Calculated properties

Q: What does scalar-relativistic r²SCAN give for an isolated neutral Ga–Hg atom pair (lowest-energy electronic state found)?
A: The energy of the next electron configuration found above the lowest (1 Å apart) is 0.41 eV, the energy of the next electron configuration found above the lowest (1.2 Å apart) is 0.25 eV, the energy of the next electron configuration found above the lowest (1.3 Å apart) is 0.20 eV, the energy of the next electron configuration found above the lowest (1.4 Å apart) is 0.54 eV, the energy of the next electron configuration found above the lowest (1.5 Å apart) is 0.83 eV and the energy of the next electron configuration found above the lowest (2.2 Å apart) is 0.99 eV.

Task: estimate the transition-state theory with Eckart tunneling on PW6B95-D3(BJ)//ωB97X-D3(BJ) result for gas-phase silyl group transfer between WF₆ and SiHCl₃ producing W(SiCl₃)F₅ and HF (remark: not checked against measurements).
Answer: log10 of the rate constant in cm³ molecule⁻¹ s⁻¹ (100 °C, high-pressure limit) -45.5, log10 of the rate constant in cm³ molecule⁻¹ s⁻¹ (200 °C, high-pressure limit) -39.0, log10 of the rate constant in cm³ molecule⁻¹ s⁻¹ (300 °C, high-pressure limit) -34.7 and log10 of the rate constant in cm³ molecule⁻¹ s⁻¹ (400 °C, high-pressure limit) -31.6

Q: What does r²SCAN+rVV10 give for the reaction O-H* + Ru(EtCp)2 → O-Ru(EtCp)* + EtCpH (Ru(EtCp)2 = bis(ethylcyclopentadienyl)ruthenium) at a full inhibitor layer of benzoic acid (bound by PhCOOH + OH* → C7H5O2* + H2O; 0.7 per nm²) on methylated amorphous SiO₂ with 2.8 Si-CH₃/nm² and 1.4 OH/nm² (model of SiOCH) (simulation cell cross-section 1.45 nm²) (remark: an unconfirmed saddle; one patch of a glass that a learned potential made; the slab may have a lower form)?
A: The Bader charge of the reacting O atom at the transition state is -1.45 e, the Bader charge of the reacting H atom at the transition state is 0.42 e, the Bader charge of the reacting Ru atom at the transition state is 0.81 e and the Bader charge of the reacting C atom at the transition state is -0.18 e.

Task: estimate the DD-r²SCAN result for tungsten incorporated on the hafnium sublattice in polar orthorhombic HfO₂ (Pca2₁, no. 29) (global-minimum configuration found for each charge state) (remark: not checked against measurements).
Answer: transition level above valence band (+2/+1) 3.30 eV, pressure coefficient of the transition level's height above the valence band (+2/+1) 0 meV/GPa and pressure coefficient of the transition level's depth below the conduction band (+2/+1) 12 meV/GPa

Q: What does rev-vdW-DF2 give for the band of the N-H stretch of weakly hydrogen-bonded NH bonded to two Si (mixed with the antisymmetric N-H stretch of NH2 bonded to Hf and Si; one mode per cell) at the reacting site after the step N-H* + Hf(NEtMe)4 → N-Hf(NEtMe)3* + HNEtMe on β-Si3N4(0001) with 6.0 NH2 and 6.0 NH per nm² (1.5 nm² cell) (remark: not checked against measurements; the product may have lower forms)?
A: The infrared intensity (per cell, field normal to the surface) is 2.2 km/mol.

Task: estimate the B2GP-PLYP-D3(BJ)//ωB97X-D3(BJ) result for the gas-phase dissociative ionization e⁻ + PdOBr → PdO + Br⁺ + 2 e⁻ (remark: not checked against measurements).
Answer: thermochemical threshold energy at 0 K 14.25 eV

Q: What does DD-PBE0 on r²SCAN geometries give for Cu_i in amorphous TiO₂ (q = +1, E_F = E_g/2 above the VBM, average of the lowest-energy sites of all cells) (remark: not checked against measurements; a learned potential made the glass)?
A: The solution energy (against a free Cu atom) is -3.63 eV.

Q: What does DFT (LDA) give for the polar Pca2₁ phase of ZrO₂ with 6.25 cat.% Sc and compensating vacancies on 1.56% of O sites ((111) film, -1% biaxial strain, Zr₃₀Sc₂O₆₃ SQS cell, single domain, axis 1 = long axis, axis 3 ∥ P (fluorite reference)) (remark: not checked against measurements)?
A: The elastic constant C11 is 406 GPa, the elastic constant C22 is 391 GPa, the elastic constant C33 is 381 GPa, the elastic constant C23 is 139 GPa, the elastic constant C13 is 140 GPa and the elastic constant C12 is 178 GPa.

Q: What does ωB97X-D3(BJ) give for gaseous W(NtBu)2 (name: bis(tert-butylimido)tungsten)?
A: The zero-point energy is 6.944 eV.

Q: What does DFT-PBEsol give for the Σ51 (1 1 10)[1-10] symmetric tilt grain boundary in bcc W (remark: the same calculation in r2SCAN missed its lab check)?
A: The grain boundary energy is 2.195 J/m².

Task: estimate the PBEsol on r²SCAN+rVV10 geometries result for a substrate-free ZrO₂ film with a thickness of 6 cation layers, cut parallel to the (100) plane of the polar Pca21 crystal (P ∥ c, 2 × (O → NH) per face, 26 Å² cell) (remark: not checked against measurements; sensitive to the arrangement of H).
Answer: magnitude of the difference between its faces' vacuum levels 0.00 eV

Task: estimate the optB88-vdW//rev-vdW-DF2 result for CHCHC on Ru(101̄5) (remark: the same calculation in rev-vdW-DF2 missed its lab check).
Answer: formation energy (against CH4(g) and H2(g)) 2.18 eV

Task: estimate the r²SCAN ΔSCF on r²SCAN+rVV10 geometries result for a C atom (in C2H5O2; bonded to H, 2 O and C) of reacted acetic acid (turned into C2H5O2 (with H from the slab, on Si)) on fully H-covered Si(110) (one terminal H per top Si) (areal coverage of 0.80 per square nanometer) (remark: other products may be lower).
Answer: core-level C 1s binding energy (from the vacuum level of the adsorbate-free surface, calibrated to one measured line) 292.61 eV

Q: What does RPBE on r²SCAN+rVV10 geometries give for single Ni adatom on freestanding single-layer h-BN with an B-centred tetravacancy (central B and its three neighbours removed) (remark: the same calculation in r2SCAN+rVV10 missed its lab check)?
A: The binding energy (at its deepest site, against the free atom, positive if bound) is 3.17 eV and the energy relative to an adatom on the pristine sheet (at its deepest site) is -2.74 eV.

Task: estimate the DFT-r2SCAN result for a Zn atom (bonded to 4 O; 3.64 Å from the defect) at an O vacancy (charge 0; the missing O was bonded to 2 In and 1 Ga; nearest metals Ga at 1.7 Å, In at 2.0 Å, In at 2.5 Å, Zn at 2.9 Å and In at 3.0 Å) in a-InGaZnO₄ cooled at a rate of 270 × 10¹² K/s (remark: not checked against measurements; a learned potential made the glass; with the core hole its sign may differ).
Answer: initial-state Zn 1s binding-energy shift (relative to its element's mean in the defect-free film) 0.72 eV and initial-state Zn 1s binding-energy shift (relative to the same atom without the defect) 0.08 eV

Task: estimate the ωB97M-V/SMD//B3LYP-D4 result for the aqueous cleavage of the Si-F bond of Si(OSiH3)2(OH)-F (a cluster model of fluorinated SiO2) by OH⁻ (1 M etchant, 3 more waters treated explicitly, associative channel) (remark: this method missed its lab check).
Answer: Gibbs energy of the reactant complex relative to the separated reactants (25 °C) -29.0 kJ/mol, Gibbs energy of the first transition state relative to the separated reactants (Si-O forms and 2 H transfers, 25 °C) 32.3 kJ/mol, Gibbs energy of the intermediate relative to the separated reactants (adduct, 25 °C) -26.6 kJ/mol, Gibbs energy of the second transition state relative to the separated reactants (Si-F breaks, 25 °C) -18.4 kJ/mol and Gibbs energy of the product complex relative to the separated reactants (25 °C) -34.0 kJ/mol

Q: What does transition-state theory on rev-vdW-DF2//r²SCAN+rVV10 give for HfCl4 adsorbed on a full inhibitor layer of (dimethylamino)trimethylsilane (bound by SiMe3(NMe2) → SiC5H14N* + ½ H2; 2.0 per nm²), less one molecule per cell, on clean copper (100) surface (lateral cell area 1.01 nm², under 10 Pa of gas) (remark: not checked against measurements; with estimated vibrations)?
A: The log10 of the equilibrium fractional coverage by the intact molecule, ignoring reactions (250 °C) is -0.6.

Task: estimate the DFT-r2SCAN result for an O atom (bonded to 3 In; 3.88 Å from the defect) at interstitial H (charge +1; as a hydroxyl; nearest metals In at 2.5 Å, In at 2.6 Å, In at 2.6 Å, In at 2.9 Å and In at 3.1 Å) in amorphous In-Ga-Zn oxide (In:Ga:Zn = 10:1:1) (remark: not checked against measurements; a learned potential made the glass; without the cell's charged background, about 0.2 eV higher per unit of positive charge; with the core hole its sign may differ).
Answer: initial-state O 1s binding-energy shift (relative to its element's mean in the defect-free film) -0.56 eV and initial-state O 1s binding-energy shift (relative to the same atom without the defect) -0.02 eV

Task: estimate the a mean-field microkinetic model on r²SCAN+rVV10//rev-vdW-DF2 (worse than guessing on published processes) result for thermal ALD of Al3Sc on Al/Sc-terminated Al3Sc(111) from ScCp2Cl, then AlH(CH3)2 (doses: 10 Pa for 2 s then 100 Pa for 10 s, with 5 s purges) (remark: this model missed its lab check; the model has no sink for the precursor's carbon, so any that stays limits growth; no growth of Al3Sc, with solid Al4C3 favoured; that may be false, as this functional puts deposition too far uphill).
Answer: net Al growth per cycle (100 °C) 0.00 atoms/nm² and net Sc growth per cycle (100 °C) 0.00 atoms/nm²

Task: estimate the HSE06 ΔSCF on r²SCAN geometries result for a fluorine–germanium defect pair (F_O–Ge_Al) in corundum (Al₂O₃) (charge 0, atom: F with 3 Al at 1.79 to 2.08 Å, 1 O at 2.26 Å and 1 Ge at 2.33 Å, part of the defect) (remark: such values missed their lab check, which had only other elements).
Answer: core-level F 1s binding-energy shift (relative to F on O's site at charge +1) -1.30 eV

Q: What does scalar-relativistic PBE0 give for an isolated neutral In–Au atom pair (lowest-lying state found, measured from the free-atom dissociation limit) (remark: not checked against measurements)?
A: The interaction energy (0.9 Å apart) is 497.3 eV, the interaction energy (1 Å apart) is 316.7 eV, the interaction energy (1.1 Å apart) is 204.7 eV, the interaction energy (1.2 Å apart) is 133.6 eV, the interaction energy (1.3 Å apart) is 87.71 eV and the interaction energy (1.4 Å apart) is 56.71 eV.

Task: estimate the DD-RSH-CAM result for hydrogen incorporated on the nitrogen sublattice in Al₇InN₈ (Cm, no. 8) (chemically ordered alloy, 4b position with a first shell of 3 Al and 1 In at a mean radius of 1.92 Å) (remark: a further charge may be stable).
Answer: highest stable charge 2 e and lowest stable charge -1 e

Q: What does HSE06 on r²SCAN+rVV10 geometries give for an antiparallel bilayer of HfSe2 in AbC AcB stacking (sites lettered from the bottom, anions in capitals) (remark: not checked against measurements)?
A: The calculated band gap is 1.22 eV.

Q: What does rev-vdW-DF2 give for the reaction cyclo[C(CH2CH3)CH2CH2CHCH]* → EtCpH* + H* on Ni(111) (EtCpH: 1-ethylcyclopentadiene) (remark: this method missed its lab check)?
A: The activation barrier from the adsorbed reactant is 0.35 eV.

Q: What does DFT-HSE06 give for substitutional N on the O site in amorphous In-Zn-O (In:Zn = 5:1) (at an O site with original Zn–O bonds of 1.97 and 2.01 Å and In–O bonds of 2.16 and 2.18 Å, E_F at the CBM, referenced to ½N₂ and ½O₂) (remark: a learned potential made the glass; not checked against measurements, and a related check on crystals missed; a single hole may be bound too weakly; one site in one model)?
A: The formation energy (charge 0) is 4.93 eV.

Q: What does r²SCAN+rVV10 give for the reaction Al(CH3)3(g) → Al(CH3)2* + CH3* (dissociative adsorption; Al(CH3)2 goes to the P atom and CH3 to the In atom) at two bonded surface atoms (bare In and bare P) on clean InP(110) surface (slab area 1.47 nm² per cell) (remark: charges from the smooth valence density)?
A: The Bader charge of the reacting P atom at the transition state is -1.31 e, the Bader charge of the reacting In atom at the transition state is 0.98 e, the Bader charge of the reacting Al atom at the transition state is 2.21 e and the Bader charge of the reacting C atom at the transition state is -0.37 e.

Q: What does DFT-PBEsol give for Al on Ga's site in wurtzite GaN (P63mc) (neutral)?
A: The on-site force constant of Al (softest direction) is 19.4 eV/Å², the on-site force constant of Al (intermediate direction) is 20.7 eV/Å² and the on-site force constant of Al (stiffest direction) is 20.7 eV/Å².

Task: estimate the DFT-r2SCAN result for Si impurity at the Sigma 3 (111) symmetric tilt boundary about [11̄0] in bcc Mo (segregation site: most open Mo, boundary area per solute atom = 0.69 nm²) (remark: this method missed its lab check).
Answer: segregation energy from a substitutional site in bulk Mo (negative if bound) -0.09 eV

Task: estimate the ωB97M-V/SMD//B3LYP-D4 result for the aqueous cleavage of the Si-O bond of Si(OSiH3)2(OH)-OSiH3 (a cluster model of SiO2) by H2O2 (keeping its O-O bond) (3 further explicit waters, etchant at 1 mol/L, associative path) (remark: this method missed its lab check).
Answer: Gibbs energy barrier at 25 °C (largest rise from the reactants or any minimum reached first) 84.6 kJ/mol, log10 of the Eyring rate per bond in s⁻¹ (25 °C, 1 mol/L of etchant) -2.0 and log10 of the second-order Eyring rate constant per bond in L mol⁻¹ s⁻¹ (25 °C, dilute limit) -2.0

Q: What does r²SCAN+rVV10 give for one Ne atom in amorphous SiN:H containing 20 at.% hydrogen (modeled as Si₄₄N₆₂H₂₆) (remark: not checked against measurements; the glass is a bond-switching model)?
A: The solution energy at the lowest site (from the free gas, negative if bound, median over 5 cells) is -0.07 eV and the solution energy at the lowest site with zero-point energy (from the free gas, negative if bound, median over 5 cells) is -0.05 eV.

Q: What does HSE06 on r²SCAN geometries give for an O atom (bonded to 1 In, 1 Ga and 2 Zn; 2.88 Å from the defect) at interstitial H (charge -1; as H on metal; nearest metals Zn at 1.7 Å, Ga at 1.7 Å, Zn at 2.3 Å, Zn at 2.7 Å and Ga at 3.1 Å) in amorphous phase of In-Ga-Zn-O with 4:1:1 cation stoichiometry (remark: such values missed their lab check; a learned potential made the glass; usually not the lowest form at this charge)?
A: The quadrupole coupling C_Q of ¹⁷O is 3.50 MHz.

Task: estimate the rev-vdW-DF2 result for the SiClN(C(CH₃)(NCH₃))(CH₃) adsorbate on Si-terminated CoSi₂(111) (remark: this method missed its lab check).
Answer: formation energy (against CH4(g), NH3(g), SiH4(g), HCl(g) and H2(g)) 1.33 eV